Crystal; Symmetry; Case; Theory; Remark; Result
Al8Fe4Mn; #121; -; DFT (r2SCAN); -; "density 4.73 g/cc; E_hull (compound itself excluded from the hull) 37 meV/atom; cohesive energy 4.12 eV atom⁻¹; N(EF) 0.46 per eV per atom"
Zr2ScLiS6; #162; -; r2SCAN+rVV10; -; V/N 21.4 Å3/atom
Ag2ReF6; P-31m; -; DFT (r2SCAN); the magnetic order is undecided; "largest site-resolved magnetic moment 1.48 μ_B; saturation magnetic polarisation Js 0.00 T; energetic preference for ferromagnetism over the lowest-lying alternative ordering 0.0 meV per magnetic atom"
BaZnO2; P4/mmm; -; DFT (r2SCAN); -; magnetic moment 0.00 μ_B/atom
Y3Pb4F17; #148; -; r2SCANh; -; "calculated min. direct gap 6.49 eV; density 7.09 g/cc; E_hull (compound itself excluded from the hull) -21 meV/atom"
Cu3Ba4SbO12; #166; -; DFT (r2SCAN); -; "largest site-resolved magnetic moment 0.96 μ_B; saturation magnetic polarisation Js 0.00 T; energetic preference for ferromagnetism over the lowest-lying alternative ordering -72.3 meV per magnetic atom"
SnSrK2I6; #14; -; DFT (r2SCAN); -; V/N 44.1 Å3/atom
InPb2IBr4; #140; -; hybrid DFT (HSE06); -; calculated min. direct gap 2.50 eV
OsBiBa2O6; #148; -; DFT (r2SCAN); -; V/N 15.4 Å3/atom
CrTiAs2; #187; -; DFT (PBEsol); -; magnetic moment 0.00 μ_B/atom
CuLi3S2; #160; -; DFT (r2SCAN); -; magnetic moment 0.00 μ_B/atom
MnCoBa2O6; #12; double counting: following, kelvin: 600; PBEsol+DMFT at 600 K, paramagnetic; -; "calculated energy gap of the paramagnetic state from dynamical mean-field theory 0.4 eV; DMFT long-time local moment along one axis in the paramagnetic state, maximum over sites 2.9 μ_B; largest instantaneous local magnetic moment along one axis from DMFT 3.09 μ_B"